First-principles data

formula; space group; case; theory; remark; result
Ag2AlSn; P4/mmm, #123; -; HSE06 hybrid DFT; doubtful; mean Fermi speed 12.17 10⁵ m/s
VW3; P4/mmm, #123; -; DFT-LDA; -; "mean Fermi speed 7.347 10⁵ m/s; G_H 139.3 GPa; VRH-averaged elastic modulus E 363.5 GPa; c11 484.6 GPa; c12 235.7 GPa; c13 205.4 GPa"
CuNiSr2; R3m, #160; on the lattice of Sr2AuCu; rSCAN; doubtful; mean Fermi speed 3.887 10⁵ m/s
NiAs-type PV; -; started as NiAs type; r2SCAN meta-GGA; doubtful; "mean Fermi speed 2.414 10⁵ m/s; isotropically averaged Drude plasma energy 3.189 eV; Drude plasma energy ħω_p along the c axis 3.568 eV"
Ag3Cu; P4/mmm, #123; -; HSE03; doubtful; mean Fermi speed 13.66 10⁵ m/s
ordered MgGe0.5Si0.5; Amm2, #38; -; HSE06 hybrid DFT; doubtful; mean Fermi speed 8.326 10⁵ m/s
InSn3; I4/mmm, #139; -; DFT (PBEsol); -; "mean Fermi speed 12.28 10⁵ m/s; isotropically averaged Drude plasma energy 9.736 eV; intraband plasma frequency ω_p (E ∥ ab) 9.424 eV; Drude plasma energy ħω_p along the c axis 10.33 eV; (ρλ)_avg over directions 7.354 10⁻¹⁶ Ω m²; resistivity–mean free path product in the basal plane 7.849 10⁻¹⁶ Ω m²"
CaSi2; P6/mmm, #191; on the lattice of BaSi2; DFT (PBEsol); doubtful; mean Fermi speed 7.495 10⁵ m/s
Au3Pd; I4/mmm, #139; -; LDA+SOC; doubtful; mean Fermi speed 9.002 10⁵ m/s
CGe3; R3m, #160; -0.75% uniaxial strain along [11-20]; DFT (PBEsol); -; "mean Fermi speed 4.268 10⁵ m/s; isotropically averaged Drude plasma energy 2.592 eV; (ρλ)_avg over directions 40.47 10⁻¹⁶ Ω m²; strain energy 0.331 meV atom⁻¹; axial stress under uniaxial loading (tensile positive) -0.824 GPa"
Ni2AuAl; P4/mmm; -; DFT (PBEsol); -; "mean Fermi speed 2.525 10⁵ m/s; G_H 89.68 GPa; VRH-averaged elastic modulus E 233.0 GPa; c11 282.0 GPa; c12 130.5 GPa; c13 162.2 GPa"
RuIr3; Pmmm; -; BEEF-vdW; doubtful; mean Fermi speed 5.180 10⁵ m/s
IrMoV2; Fm-3m, #225; -; PBEsol+SOC; doubtful; mean Fermi speed 2.726 10⁵ m/s
In2SnPb; I-4m2; -; r²SCAN+rVV10; doubtful; mean Fermi speed 10.13 10⁵ m/s
AsSeSn2; R-3m, #166; on the lattice of Sn2AsTe; DFT-LDA; doubtful; mean Fermi speed 6.439 10⁵ m/s
CuSiV2; P4/mmm, #123; -; HSE06 hybrid DFT; doubtful; mean Fermi speed 5.101 10⁵ m/s
ordered Hf0.5Ti0.5Ru; Fm-3m, #225; +1.2% biaxial strain in the (001) plane; HSE06 hybrid DFT; doubtful; mean Fermi speed 5.001 10⁵ m/s
L10 FeNi; -; +1.5% uniaxial strain along [100]; TPSS; doubtful; mean Fermi speed 4.698 10⁵ m/s
AuInSc2; P4/mmm, #123; at 1 GPa; revTPSS; doubtful; mean Fermi speed 3.258 10⁵ m/s
GeZn; Cm, #8; -; optB88-vdW; doubtful; mean Fermi speed 6.387 10⁵ m/s
Ga2PtRu; P4/mmm, #123; -; LDA (VWN); doubtful; mean Fermi speed 5.212 10⁵ m/s
hcp Cd; P63/mmc; -2.25% uniaxial strain along [11-20], other dimensions held; r2SCAN meta-GGA; doubtful; mean Fermi speed 12.81 10⁵ m/s
SZr; P4/nmm, #129; +1.6% biaxial strain in the (110) plane, other dimensions held; HSE12s; doubtful; mean Fermi speed 4.879 10⁵ m/s
Pd3Rh; Pm-3m; -; LDA+SOC; doubtful; mean Fermi speed 2.538 10⁵ m/s
Zr2ReRh; P4/mmm; on the lattice of Zr2FeRh; DFT-LDA; doubtful; mean Fermi speed 4.520 10⁵ m/s
GeLa3; Pm-3m, #221; on the lattice of La3Sn; DFT-LDA; doubtful; mean Fermi speed 3.600 10⁵ m/s
ordered Hf0.5Zr0.5Mo; Fm-3m, #225; on the lattice of HfTaMo2; r2SCAN meta-GGA; -; "mean Fermi speed 4.742 10⁵ m/s; isotropically averaged Drude plasma energy 8.720 eV; (ρλ)_avg over directions 3.870 10⁻¹⁶ Ω m²"
CsCl-type FeSi; -; -1% biaxial strain in the (111) plane; rev-vdW-DF2; doubtful; mean Fermi speed 1.623 10⁵ m/s
AuIn2Pd; Pm, #6; -; N12; doubtful; mean Fermi speed 7.880 10⁵ m/s
SeTl2; P-3m1, #164; on the lattice of In2Se; DFT-LDA; doubtful; mean Fermi speed 8.167 10⁵ m/s
AgCd; I41/amd, #141; -; HSE06 hybrid DFT; doubtful; mean Fermi speed 14.05 10⁵ m/s
IrRh; Pmmn, #59; -; BEEF-vdW; doubtful; mean Fermi speed 4.413 10⁵ m/s